Relaxed structures from a DFT study of these cases:
- the reaction Hf(C2H5)* + F* + C2H6(g) → Hf(C2H5)2* + HF(g) at a top Hf atom (originally bonded to 6 F) on amorphous HfOF2
- the reaction Hf(C2H5)2* + 2 F* → Hf vacancy + HfF2(C2H5)2(g) at a top Hf atom (originally bonded to 6 F) on amorphous HfOF2
- the reaction Hf* + 4 F* → Hf vacancy + HfF4(g) at a top Hf atom (originally bonded to 6 F) on amorphous HfOF2
- the reaction Hf* + 4 F* + 2 C2H6(g) → Hf vacancy + HfF2(C2H5)2(g) + 2 HF(g) at a top Hf atom (originally bonded to 6 F) on amorphous HfOF2
- the reaction Hf(C2H5)* + F* + Zn(C2H5)2(g) → Hf(C2H5)2* + ZnF(C2H5)(g) at a top Hf atom (originally bonded to 6 F) on amorphous HfOF2
- the reaction Hf* + 4 F* + 2 Zn(C2H5)2(g) → Hf vacancy + HfF2(C2H5)2(g) + 2 ZnF(C2H5)(g) at a top Hf atom (originally bonded to 6 F) on amorphous HfOF2
- a top Hf atom (originally bonded to 6 F) carrying 1 C2H5 (the surface has 1 F fewer) on amorphous HfOF2
- a top Hf atom (originally bonded to 6 F) carrying 2 C2H5 (the surface has 2 F fewer) on amorphous HfOF2

They can include metastable forms and reference structures, such as a clean host or a free molecule. Learned potentials proposed many of the starting structures, and made any amorphous part.

A slab (C4F50H10Hf26O26), relaxed in r2SCAN+rVV10 with the first 36 atoms held:
116
Lattice="11.8 0 0 0 11.8 0 0 0 32.5" pbc="T T F"
F 8.302 3.018 6
F 3.425 2.494 6.614
F 1.346 1.052 7.099
F 0.21 4.776 7.08
F 6.943 0.965 7.198
F 10.165 1.207 7.404
F 5.303 10.45 7.397
O 11.278 10.572 7.471
O 2.032 9.123 7.688
Hf 8.49 2.426 7.787
F 11.496 7.227 7.981
Hf 2.991 1.745 8.289
F 5.58 5.36 8.307
F 3.144 11.524 8.331
F 10.253 3.521 8.374
Hf 11.736 0.439 8.486
Hf 0.27 9.194 8.462
Hf 3.799 9.376 8.499
O 4.122 7.472 8.623
O 7.626 3.801 8.783
Hf 11.379 5.32 8.775
F 4.939 1.356 8.904
F 7.758 10.149 8.856
Hf 6.371 11.631 8.862
F 3.465 3.66 9.016
F 1.748 5.72 8.99
F 9.46 5.774 9.131
O 8.056 1.02 9.328
O 1.35 1.747 9.431
Hf 3.831 5.732 9.371
F 10.28 8.85 9.618
Hf 7.201 5.455 9.745
O 7.505 7.398 9.68
O 0.691 10.729 9.743
O 5.174 10.18 9.813
O 10.751 1.074 10.111
F 0.128 4.128 10.292
F 2.738 9.272 10.288
F 11.538 6.675 10.534
Hf 8.415 8.898 10.514
O 5.406 5.465 10.742
F 6.266 0.179 10.896
F 9.165 10.888 10.944
Hf 8.935 1.128 11.114
F 3.434 11.655 11.102
Hf 0.353 2.259 11.228
F 3.149 6.332 11.182
F 9.796 2.929 11.315
F 7.262 2.496 11.565
F 8.025 5.06 11.552
Hf 1.594 10.588 11.608
F 4.789 8.192 11.691
O 2.185 2.932 11.76
O 7.038 9.575 11.812
Hf 5.09 10.354 11.869
O 0.476 9.04 12.123
F 4.808 2.585 12.233
O 9.235 8.094 12.172
O 0.828 0.517 12.277
Hf 11.199 7.402 12.423
Hf 4.911 6.279 12.58
F 7.827 0.582 12.802
F 10.248 0.788 12.763
O 3.182 10.073 12.892
O 10.086 5.578 12.981
O 11.651 2.973 13.088
O 6.792 6.883 13.084
F 5.329 0.253 13.165
O 0.723 6.077 13.301
Hf 6.461 2 13.398
Hf 3.122 3.055 13.382
F 6.144 4.569 13.391
O 3.559 4.993 13.424
Hf 8.213 5.409 13.599
Hf 7.52 8.765 13.667
F 8.053 3.285 13.862
O 5.607 9.496 13.852
F 8.809 10.316 13.903
Hf 11.697 1.107 14.198
O 4.018 7.285 14.156
Hf 11.377 4.579 14.271
F 1.995 1.627 14.385
F 10.965 8.08 14.382
F 4.85 2.459 14.618
Hf 3.704 9.233 14.573
F 1.714 4.085 14.654
Hf 2.305 6.254 14.699
F 8.496 7.089 14.739
O 0.495 11.111 14.821
O 1.835 8.291 15.006
F 7.225 1.086 15.073
F 9.919 0.756 15.183
F 9.503 4.724 15.195
F 11.476 2.752 15.493
Hf 0.194 9.395 15.619
F 7.508 9.315 15.672
F 0.356 5.789 15.754
Hf 8.422 11.242 16
F 10.042 9.765 16.112
F 3.579 10.311 16.142
F 3.017 5.765 16.391
H 5.823 11.139 16.521
C 6.624 11.351 17.249
H 6.266 1.696 17.408
F 0.663 9.41 17.442
H 10.563 0.143 17.563
C 9.501 0.027 17.82
H 6.638 10.469 17.907
C 6.258 0.803 18.04
H 9.136 1.046 18.029
H 5.259 0.738 18.481
H 9.687 9.918 18.848
H 6.961 0.979 18.857
C 9.373 10.944 19.06
H 8.345 10.904 19.424
H 9.999 11.299 19.884

A slab (C4F50H10Hf26O26), relaxed in r2SCAN+rVV10 with the first 36 atoms held:
116
Lattice="11.8 0 0 0 11.8 0 0 0 32.5" pbc="T T F"
F 8.302 3.018 6
F 3.425 2.494 6.614
F 1.346 1.052 7.099
F 0.21 4.776 7.08
F 6.943 0.965 7.198
F 10.165 1.207 7.404
F 5.303 10.45 7.397
O 11.278 10.572 7.471
O 2.032 9.123 7.688
Hf 8.49 2.426 7.787
F 11.496 7.227 7.981
Hf 2.991 1.745 8.289
F 5.58 5.36 8.307
F 3.144 11.524 8.331
F 10.253 3.521 8.374
Hf 11.736 0.439 8.486
Hf 0.27 9.194 8.462
Hf 3.799 9.376 8.499
O 4.122 7.472 8.623
O 7.626 3.801 8.783
Hf 11.379 5.32 8.775
F 4.939 1.356 8.904
F 7.758 10.149 8.856
Hf 6.371 11.631 8.862
F 3.465 3.66 9.016
F 1.748 5.72 8.99
F 9.46 5.774 9.131
O 8.056 1.02 9.328
O 1.35 1.747 9.431
Hf 3.831 5.732 9.371
F 10.28 8.85 9.618
Hf 7.201 5.455 9.745
O 7.505 7.398 9.68
O 0.691 10.729 9.743
O 5.174 10.18 9.813
O 10.751 1.074 10.111
F 0.126 4.13 10.292
F 2.738 9.271 10.287
F 11.536 6.676 10.536
Hf 8.415 8.898 10.513
O 5.407 5.464 10.743
F 6.276 0.173 10.897
F 9.158 10.89 10.948
Hf 8.933 1.131 11.114
F 3.437 11.655 11.103
Hf 0.351 2.26 11.226
F 3.147 6.331 11.181
F 9.797 2.931 11.314
F 7.254 2.504 11.548
F 8.031 5.062 11.549
Hf 1.596 10.587 11.607
F 4.79 8.189 11.694
O 2.182 2.94 11.754
O 7.036 9.564 11.812
Hf 5.097 10.358 11.873
O 0.477 9.039 12.122
F 4.799 2.582 12.222
O 9.232 8.091 12.175
O 0.831 0.518 12.27
Hf 11.201 7.402 12.426
Hf 4.907 6.281 12.579
F 7.829 0.608 12.809
F 10.251 0.787 12.76
O 3.188 10.07 12.889
O 10.093 5.573 12.979
O 11.654 2.97 13.088
O 6.786 6.86 13.097
F 5.343 0.262 13.162
O 0.726 6.079 13.303
Hf 6.459 2.03 13.39
Hf 3.119 3.055 13.376
F 6.164 4.516 13.387
O 3.568 4.992 13.427
Hf 8.223 5.393 13.597
Hf 7.525 8.751 13.667
F 8.096 3.27 13.841
O 5.612 9.493 13.86
F 8.785 10.329 13.895
Hf 11.704 1.098 14.193
O 4.016 7.288 14.154
Hf 11.384 4.575 14.27
F 2 1.626 14.381
F 10.958 8.089 14.385
F 4.841 2.459 14.612
Hf 3.701 9.237 14.574
F 1.718 4.086 14.652
Hf 2.306 6.256 14.702
F 8.508 7.073 14.732
O 0.52 11.106 14.802
O 1.832 8.288 15.002
F 7.221 1.118 15.075
F 9.946 0.72 15.19
F 9.512 4.714 15.197
F 11.487 2.744 15.491
Hf 0.194 9.404 15.617
F 7.549 9.278 15.668
F 0.358 5.785 15.756
Hf 8.373 11.257 15.986
F 10.051 9.826 16.111
F 3.51 10.328 16.129
H 5.8 10.99 16.308
F 3.019 5.769 16.394
C 6.496 11.247 17.126
H 5.841 1.514 17.344
H 9.819 2.169 17.266
F 0.669 9.417 17.438
H 8.131 1.958 17.714
H 6.539 10.336 17.743
C 9.339 0.117 17.841
C 5.895 0.592 17.93
C 9.151 1.64 17.947
H 10.406 11.67 17.877
H 4.877 0.366 18.264
H 8.872 11.412 18.693
H 6.489 0.807 18.821
H 9.36 2.007 18.956

A slab (C4F50H10Hf26O26), relaxed in r2SCAN+rVV10 with the first 36 atoms held:
116
Lattice="11.8 0 0 0 11.8 0 0 0 32.5" pbc="T T F"
F 8.302 3.018 6
F 3.425 2.494 6.614
F 1.346 1.052 7.099
F 0.21 4.776 7.08
F 6.943 0.965 7.198
F 10.165 1.207 7.404
F 5.303 10.45 7.397
O 11.278 10.572 7.471
O 2.032 9.123 7.688
Hf 8.49 2.426 7.787
F 11.496 7.227 7.981
Hf 2.991 1.745 8.289
F 5.58 5.36 8.307
F 3.144 11.524 8.331
F 10.253 3.521 8.374
Hf 11.736 0.439 8.486
Hf 0.27 9.194 8.462
Hf 3.799 9.376 8.499
O 4.122 7.472 8.623
O 7.626 3.801 8.783
Hf 11.379 5.32 8.775
F 4.939 1.356 8.904
F 7.758 10.149 8.856
Hf 6.371 11.631 8.862
F 3.465 3.66 9.016
F 1.748 5.72 8.99
F 9.46 5.774 9.131
O 8.056 1.02 9.328
O 1.35 1.747 9.431
Hf 3.831 5.732 9.371
F 10.28 8.85 9.618
Hf 7.201 5.455 9.745
O 7.505 7.398 9.68
O 0.691 10.729 9.743
O 5.174 10.18 9.813
O 10.751 1.074 10.111
F 0.126 4.127 10.292
F 2.739 9.27 10.288
F 11.537 6.675 10.535
Hf 8.415 8.898 10.514
O 5.406 5.466 10.742
F 6.265 0.179 10.896
F 9.162 10.889 10.942
Hf 8.935 1.13 11.112
F 3.434 11.653 11.1
Hf 0.352 2.259 11.229
F 3.149 6.331 11.182
F 9.797 2.931 11.315
F 7.259 2.503 11.563
F 8.027 5.061 11.552
Hf 1.596 10.587 11.609
F 4.79 8.191 11.693
O 2.182 2.937 11.758
O 7.039 9.573 11.813
Hf 5.092 10.353 11.87
O 0.478 9.039 12.124
F 4.801 2.579 12.228
O 9.235 8.1 12.178
O 0.831 0.516 12.277
Hf 11.2 7.401 12.424
Hf 4.91 6.279 12.58
F 7.827 0.589 12.796
F 10.253 0.783 12.751
O 3.186 10.075 12.894
O 10.086 5.576 12.983
O 11.65 2.971 13.09
O 6.792 6.878 13.089
F 5.327 0.252 13.164
O 0.724 6.078 13.303
Hf 6.456 2.001 13.393
Hf 3.118 3.056 13.381
F 6.146 4.557 13.38
O 3.559 4.994 13.425
Hf 8.213 5.401 13.6
Hf 7.525 8.761 13.67
F 8.05 3.276 13.872
O 5.614 9.492 13.855
F 8.782 10.341 13.916
Hf 11.691 1.104 14.198
O 4.019 7.287 14.156
Hf 11.378 4.577 14.273
F 1.994 1.628 14.384
F 10.965 8.077 14.382
F 4.847 2.47 14.61
Hf 3.709 9.235 14.577
F 1.713 4.086 14.655
Hf 2.304 6.258 14.701
F 8.502 7.078 14.738
O 0.496 11.112 14.825
O 1.838 8.297 15.011
F 7.213 1.056 15.064
F 9.903 0.751 15.159
F 9.505 4.714 15.196
F 11.472 2.744 15.496
Hf 0.188 9.395 15.621
F 7.533 9.291 15.68
F 0.355 5.79 15.755
Hf 8.4 11.245 16.011
F 10.037 9.765 16.104
F 3.633 10.31 16.15
F 3.016 5.767 16.392
H 5.126 0.943 16.661
H 5.96 10.512 17.013
C 6.622 11.325 17.335
H 9.08 2.155 17.381
F 0.665 9.4 17.441
H 10.633 0.023 17.501
C 5.764 0.778 17.53
H 6.358 1.686 17.668
C 9.571 0.048 17.774
C 9.188 1.461 18.225
H 7.018 10.987 18.305
H 5.103 0.693 18.398
H 9.455 11.132 18.596
H 8.247 1.464 18.774
H 9.95 1.902 18.875

A slab (C4F50H10Hf26O26), relaxed in r2SCAN+rVV10 with the first 36 atoms held:
116
Lattice="11.8 0 0 0 11.8 0 0 0 32.5" pbc="T T F"
F 8.302 3.018 6
F 3.425 2.494 6.614
F 1.346 1.052 7.099
F 0.21 4.776 7.08
F 6.943 0.965 7.198
F 10.165 1.207 7.404
F 5.303 10.45 7.397
O 11.278 10.572 7.471
O 2.032 9.123 7.688
Hf 8.49 2.426 7.787
F 11.496 7.227 7.981
Hf 2.991 1.745 8.289
F 5.58 5.36 8.307
F 3.144 11.524 8.331
F 10.253 3.521 8.374
Hf 11.736 0.439 8.486
Hf 0.27 9.194 8.462
Hf 3.799 9.376 8.499
O 4.122 7.472 8.623
O 7.626 3.801 8.783
Hf 11.379 5.32 8.775
F 4.939 1.356 8.904
F 7.758 10.149 8.856
Hf 6.371 11.631 8.862
F 3.465 3.66 9.016
F 1.748 5.72 8.99
F 9.46 5.774 9.131
O 8.056 1.02 9.328
O 1.35 1.747 9.431
Hf 3.831 5.732 9.371
F 10.28 8.85 9.618
Hf 7.201 5.455 9.745
O 7.505 7.398 9.68
O 0.691 10.729 9.743
O 5.174 10.18 9.813
O 10.751 1.074 10.111
F 0.122 4.135 10.292
F 2.731 9.269 10.293
Hf 8.419 8.903 10.459
F 11.485 6.67 10.582
O 5.382 5.48 10.729
F 6.297 0.158 10.903
F 9.146 10.892 10.975
Hf 8.932 1.13 11.13
F 3.442 11.646 11.097
Hf 0.348 2.27 11.217
F 3.108 6.327 11.174
F 9.808 2.921 11.329
F 7.247 2.464 11.511
F 8.002 5.106 11.561
Hf 1.572 10.555 11.618
O 2.172 2.979 11.74
F 4.758 8.199 11.684
O 7.007 9.546 11.745
Hf 5.062 10.381 11.868
O 0.437 9.035 12.139
F 4.753 2.487 12.181
O 9.188 8.156 12.166
O 0.856 0.524 12.257
Hf 4.844 6.282 12.549
Hf 11.139 7.374 12.48
F 10.274 0.755 12.773
F 7.854 0.625 12.872
O 3.173 10.097 12.908
O 11.669 2.965 13.086
O 10.066 5.619 13.114
O 6.694 6.785 13.127
F 5.361 0.249 13.162
F 6.17 4.293 13.182
O 0.732 6.131 13.332
Hf 6.439 2.071 13.362
Hf 3.126 3.068 13.355
O 3.58 5 13.452
Hf 7.46 8.652 13.5
Hf 8.087 5.316 13.81
O 5.61 9.477 13.835
F 8.143 3.136 13.851
O 3.959 7.319 14.123
Hf 11.782 1.108 14.165
Hf 11.384 4.583 14.28
F 8.466 10.181 14.32
F 2.061 1.618 14.364
F 10.924 8.219 14.429
F 4.829 2.453 14.593
F 8.559 7.233 14.618
Hf 3.7 9.247 14.588
F 1.736 4.101 14.653
Hf 2.294 6.275 14.737
O 0.603 11.112 14.816
O 1.831 8.342 15.092
F 10.056 0.694 15.203
F 7.101 1.01 15.179
F 9.625 4.606 15.275
F 7.104 5.168 15.441
F 11.587 2.693 15.493
Hf 0.193 9.453 15.663
F 0.37 5.803 15.771
H 6.507 8.348 15.786
Hf 8.419 11.528 16.131
F 3.826 10.266 16.201
F 10.074 10.182 16.305
F 3.018 5.811 16.429
C 6.921 8.553 16.789
H 7.858 8.001 16.86
H 8.299 2.888 17.014
C 7.1 10.04 17.061
H 6.117 10.543 17.077
H 9.991 2.527 17.307
H 6.207 8.072 17.465
F 0.641 9.45 17.496
C 8.987 2.406 17.714
C 8.645 0.924 17.933
H 7.461 10.147 18.1
H 7.662 0.843 18.429
H 9.351 0.464 18.638
H 8.938 2.977 18.646

A slab (C4F50H10Hf26O26), relaxed in r2SCAN+rVV10 with the first 36 atoms held:
116
Lattice="11.8 0 0 0 11.8 0 0 0 32.5" pbc="T T F"
F 8.302 3.018 6
F 3.425 2.494 6.614
F 1.346 1.052 7.099
F 0.21 4.776 7.08
F 6.943 0.965 7.198
F 10.165 1.207 7.404
F 5.303 10.45 7.397
O 11.278 10.572 7.471
O 2.032 9.123 7.688
Hf 8.49 2.426 7.787
F 11.496 7.227 7.981
Hf 2.991 1.745 8.289
F 5.58 5.36 8.307
F 3.144 11.524 8.331
F 10.253 3.521 8.374
Hf 11.736 0.439 8.486
Hf 0.27 9.194 8.462
Hf 3.799 9.376 8.499
O 4.122 7.472 8.623
O 7.626 3.801 8.783
Hf 11.379 5.32 8.775
F 4.939 1.356 8.904
F 7.758 10.149 8.856
Hf 6.371 11.631 8.862
F 3.465 3.66 9.016
F 1.748 5.72 8.99
F 9.46 5.774 9.131
O 8.056 1.02 9.328
O 1.35 1.747 9.431
Hf 3.831 5.732 9.371
F 10.28 8.85 9.618
Hf 7.201 5.455 9.745
O 7.505 7.398 9.68
O 0.691 10.729 9.743
O 5.174 10.18 9.813
O 10.751 1.074 10.111
F 0.114 4.185 10.3
F 2.787 9.281 10.304
Hf 8.423 8.89 10.501
F 11.42 6.576 10.553
O 5.415 5.449 10.741
F 6.29 0.16 10.897
F 9.18 10.881 11.003
Hf 8.953 1.107 11.115
Hf 0.372 2.33 11.146
F 3.162 6.317 11.193
F 3.4 11.592 11.181
F 9.855 2.881 11.427
F 7.295 2.514 11.507
F 8.048 5.062 11.547
O 2.22 3.085 11.611
F 4.857 8.142 11.726
Hf 1.541 10.49 11.72
O 0.55 8.749 11.816
O 7.043 9.51 11.814
Hf 5.05 10.33 11.867
O 0.914 0.641 12.053
F 4.781 2.574 12.099
O 9.233 8.1 12.207
Hf 11.219 7.318 12.444
Hf 4.914 6.234 12.577
F 7.808 0.611 12.799
O 3.226 9.926 12.921
F 10.199 0.734 12.997
O 10.115 5.412 12.982
F 5.223 0.287 13.079
O 0.023 2.89 13.079
O 6.78 6.76 13.184
Hf 6.391 2.025 13.293
Hf 3.092 3.04 13.257
F 6.18 4.397 13.293
O 3.582 4.958 13.438
O 0.718 6.01 13.381
Hf 8.252 5.283 13.611
Hf 7.573 8.638 13.619
O 0.567 10.698 13.63
F 8.039 3.147 13.928
O 5.657 9.637 13.87
Hf 0.141 0.926 13.985
O 4.028 7.262 14.142
F 2.158 1.452 14.266
Hf 11.387 4.429 14.302
F 11.102 8.336 14.296
F 8.343 10.359 14.361
F 4.798 2.488 14.517
F 8.709 7.006 14.612
F 1.76 3.943 14.672
Hf 2.329 6.147 14.737
Hf 3.764 9.162 14.659
F 6.817 0.865 14.986
O 1.913 8.145 15.104
F 9.501 4.606 15.214
Hf 0.555 9.628 15.332
F 11.309 2.505 15.352
F 7.065 8.64 15.634
F 2.432 10.495 15.654
F 0.393 5.574 15.8
F 11.77 11.691 15.767
Hf 6.612 10.781 15.9
F 4.844 9.66 16.327
F 3.081 5.658 16.411
H 9.247 0.644 16.664
H 4.652 0.51 16.773
F 11.38 9.306 16.933
H 8.962 9.855 16.942
C 8.248 10.598 17.311
C 5.565 0.257 17.352
H 6.103 1.208 17.448
C 8.955 0.13 17.587
H 8.319 0.816 18.149
H 7.829 10.182 18.237
H 9.876 11.783 18.158
H 4.652 10.568 18.663
C 5.171 11.527 18.728
H 4.513 0.411 19.271
H 6.057 11.374 19.35

A slab (C4F50H10Hf26O26), relaxed in r2SCAN+rVV10 with the first 36 atoms held:
116
Lattice="11.8 0 0 0 11.8 0 0 0 32.5" pbc="T T F"
F 8.302 3.018 6
F 3.425 2.494 6.614
F 1.346 1.052 7.099
F 0.21 4.776 7.08
F 6.943 0.965 7.198
F 10.165 1.207 7.404
F 5.303 10.45 7.397
O 11.278 10.572 7.471
O 2.032 9.123 7.688
Hf 8.49 2.426 7.787
F 11.496 7.227 7.981
Hf 2.991 1.745 8.289
F 5.58 5.36 8.307
F 3.144 11.524 8.331
F 10.253 3.521 8.374
Hf 11.736 0.439 8.486
Hf 0.27 9.194 8.462
Hf 3.799 9.376 8.499
O 4.122 7.472 8.623
O 7.626 3.801 8.783
Hf 11.379 5.32 8.775
F 4.939 1.356 8.904
F 7.758 10.149 8.856
Hf 6.371 11.631 8.862
F 3.465 3.66 9.016
F 1.748 5.72 8.99
F 9.46 5.774 9.131
O 8.056 1.02 9.328
O 1.35 1.747 9.431
Hf 3.831 5.732 9.371
F 10.28 8.85 9.618
Hf 7.201 5.455 9.745
O 7.505 7.398 9.68
O 0.691 10.729 9.743
O 5.174 10.18 9.813
O 10.751 1.074 10.111
F 0.125 4.173 10.288
F 2.801 9.288 10.319
Hf 8.427 8.899 10.451
F 11.397 6.558 10.563
O 5.395 5.468 10.72
F 6.24 0.177 10.895
F 9.182 10.884 10.986
Hf 8.963 1.116 11.115
Hf 0.372 2.322 11.156
F 3.159 6.334 11.197
F 3.419 11.583 11.212
F 9.861 2.887 11.417
F 7.296 2.489 11.455
O 2.215 3.071 11.619
F 8.006 5.135 11.567
Hf 1.517 10.457 11.737
F 4.864 8.173 11.76
O 0.527 8.732 11.828
O 7.033 9.557 11.779
Hf 5.027 10.325 11.848
O 0.898 0.615 12.052
F 4.751 2.451 12.076
O 9.211 8.149 12.175
Hf 11.197 7.255 12.468
Hf 4.896 6.198 12.569
F 7.803 0.577 12.781
F 10.19 0.696 12.997
O 3.249 9.916 12.954
O 11.797 2.867 13.08
F 6.14 4.357 13.114
O 10.062 5.51 13.142
F 5.294 0.202 13.158
O 6.721 6.813 13.184
Hf 6.413 2.047 13.254
Hf 3.094 3.004 13.262
O 0.73 5.977 13.348
O 3.58 4.92 13.435
Hf 7.596 8.622 13.482
O 0.581 10.673 13.65
F 8.062 3.121 13.833
Hf 8.093 5.292 13.836
Hf 0.13 0.913 13.993
O 3.978 7.233 14.116
O 5.722 9.572 14.057
F 2.159 1.413 14.262
Hf 11.35 4.423 14.305
F 11.072 8.316 14.288
F 4.832 2.504 14.48
F 1.764 3.907 14.673
Hf 2.31 6.089 14.733
F 8.623 7.213 14.654
Hf 3.687 9.09 14.684
F 8.207 10.104 14.686
F 6.908 0.942 14.996
O 1.867 8.102 15.106
F 9.58 4.514 15.294
Hf 0.499 9.594 15.345
F 11.347 2.442 15.36
F 7.07 5.159 15.44
F 2.384 10.423 15.714
F 0.406 5.572 15.782
Hf 6.254 10.929 15.765
F 11.699 11.645 15.761
H 3.981 0.617 15.987
F 3.071 5.658 16.419
F 4.831 9.488 16.364
C 4.776 0.446 16.733
H 5.249 1.43 16.842
H 8.598 8.637 16.807
F 11.271 9.276 16.914
C 7.491 10.407 17.445
H 8.381 11.054 17.431
H 7.03 8.267 17.538
C 7.894 8.936 17.585
H 3.651 10.863 18.013
C 4.131 0.04 18.064
H 6.887 10.731 18.306
H 3.37 0.759 18.379
H 8.392 8.744 18.538
H 4.874 11.792 18.863

A slab (C4F50H10Hf26O26), relaxed in r2SCAN+rVV10 with the first 36 atoms held:
116
Lattice="11.8 0 0 0 11.8 0 0 0 32.5" pbc="T T F"
F 8.302 3.018 6
F 3.425 2.494 6.614
F 1.346 1.052 7.099
F 0.21 4.776 7.08
F 6.943 0.965 7.198
F 10.165 1.207 7.404
F 5.303 10.45 7.397
O 11.278 10.572 7.471
O 2.032 9.123 7.688
Hf 8.49 2.426 7.787
F 11.496 7.227 7.981
Hf 2.991 1.745 8.289
F 5.58 5.36 8.307
F 3.144 11.524 8.331
F 10.253 3.521 8.374
Hf 11.736 0.439 8.486
Hf 0.27 9.194 8.462
Hf 3.799 9.376 8.499
O 4.122 7.472 8.623
O 7.626 3.801 8.783
Hf 11.379 5.32 8.775
F 4.939 1.356 8.904
F 7.758 10.149 8.856
Hf 6.371 11.631 8.862
F 3.465 3.66 9.016
F 1.748 5.72 8.99
F 9.46 5.774 9.131
O 8.056 1.02 9.328
O 1.35 1.747 9.431
Hf 3.831 5.732 9.371
F 10.28 8.85 9.618
Hf 7.201 5.455 9.745
O 7.505 7.398 9.68
O 0.691 10.729 9.743
O 5.174 10.18 9.813
O 10.751 1.074 10.111
F 0.097 4.173 10.301
F 2.793 9.287 10.314
Hf 8.428 8.898 10.442
F 11.415 6.575 10.553
O 5.391 5.486 10.733
F 6.339 0.13 10.885
F 9.179 10.875 11.008
Hf 8.945 1.099 11.125
Hf 0.365 2.316 11.158
F 3.136 6.344 11.189
F 3.435 11.597 11.186
F 9.841 2.864 11.442
F 7.272 2.464 11.468
O 2.2 3.092 11.628
F 8.011 5.104 11.564
F 4.863 8.172 11.695
O 7.043 9.523 11.781
Hf 5.026 10.31 11.838
Hf 1.541 10.468 11.751
O 0.506 8.768 11.854
O 0.898 0.614 12.059
F 4.729 2.465 12.092
O 9.209 8.122 12.163
Hf 11.197 7.266 12.455
Hf 4.854 6.269 12.57
F 7.836 0.62 12.865
O 3.265 9.921 12.916
F 10.22 0.658 12.995
F 5.366 0.198 13.06
O 11.791 2.87 13.088
F 6.161 4.294 13.141
O 10.072 5.498 13.136
O 6.724 6.765 13.166
Hf 6.385 2.062 13.275
Hf 3.082 3.047 13.271
O 0.736 5.998 13.337
O 3.591 4.968 13.448
Hf 7.589 8.547 13.463
O 0.71 10.699 13.726
Hf 8.11 5.237 13.819
F 8.075 3.078 13.872
Hf 0.141 0.918 14.006
O 5.734 9.472 13.987
O 3.952 7.346 14.097
F 2.151 1.461 14.275
Hf 11.377 4.437 14.305
F 11.005 8.342 14.268
F 4.779 2.481 14.502
F 8.632 7.171 14.646
F 1.773 3.962 14.686
Hf 2.315 6.176 14.713
Hf 3.608 9.25 14.759
F 8.087 10.084 14.769
F 6.712 0.916 15.065
O 1.81 8.157 15.054
F 4.279 11.286 15.214
F 9.601 4.492 15.288
F 11.414 2.455 15.386
F 7.096 5.137 15.44
Hf 0.401 9.589 15.39
Hf 6.218 10.77 15.586
F 11.474 11.614 15.716
F 0.403 5.626 15.775
H 6.038 7.245 15.875
F 2.205 10.304 16.07
F 3.077 5.795 16.423
H 7.161 8.519 16.394
C 6.204 8.02 16.624
C 5.021 8.987 16.704
H 4.111 8.374 16.865
F 11.14 9.225 16.935
H 5.327 0.381 17.179
H 8.172 11.507 17.325
C 7.214 11.008 17.507
H 6.41 7.512 17.569
H 5.039 9.563 17.636
C 6.131 0.207 17.94
H 6.511 1.211 18.126
H 7.378 10.217 18.234
H 5.576 11.665 18.813
